DFT results

LaScCu4 (P6/mmm) by BEEF-vdW -> V/N 18.7 Å³/atom
SrCaMg4O6 (C2) by rigid-ion Morse (force field) -> V/N 11.6 Å³/atom
TaVCuPtPd12 (Immm) by HSE06 -> V/N 14.7 Å³/atom
HfV2Ta6C6 (Immm) by r2SCAN -> V/N 12.6 Å³/atom
Ti3Fe5RuSi3 (Imm2) by r2SCAN -> V/N 11.6 Å³/atom
Ca2NF (Fd-3m) by HSE06 -> V/N 15.5 Å³/atom
Y4Zn4AlPb (P4/m) by PBEsol -> V/N 21.7 Å³/atom
AlGaTe2 (Cm) by r²SCAN+rVV10 -> V/N 30.9 Å³/atom
PdRhAg (P2/m) by HSE06 -> V/N 15.3 Å³/atom
ZrI2Br (Amm2) by r²SCAN+D3(BJ) -> V/N 36.7 Å³/atom
MgBeSe2 (I-42d) by r2SCAN -> V/N 21.3 Å³/atom
GeTiTe3 (R-3) by rVV10 -> V/N 29.4 Å³/atom
HfV3N4 (Pm-3m) by r2SCAN -> V/N 9.5 Å³/atom
ZnTaVO6 (Cm) by r2SCAN (remark: doubtful) -> V/N 11.6 Å³/atom
CaMg5Ga2 (C2/m) by r2SCAN -> V/N 22.9 Å³/atom
Ca3MgO4 (Cmmm) by LDA -> V/N 12.1 Å³/atom
Na4Se3S (P3m1) by SevenNet-0 (machine-learned potential) -> V/N 25.2 Å³/atom
Ti2W2Co3PtSi8 (C2/m) by r2SCAN -> V/N 13.5 Å³/atom
Cd4Se2STe (Cm) by Stillinger-Weber (force field) -> V/N 28.4 Å³/atom
Cs2ScAgF6 (Fm-3m) by PBEsol -> V/N 17.7 Å³/atom
Pd3Au3Ag3InSn5 (R3) by PET-OMat-S (machine-learned potential) -> V/N 21.1 Å³/atom
SrScPt2Zn (I-4m2) by PBEsol -> V/N 20.7 Å³/atom
Y2Sc4InGaC2 (I4/mmm) by HSEsol -> V/N 19.5 Å³/atom
GeSc2Te4 (I-4) by PBEsol -> V/N 34.9 Å³/atom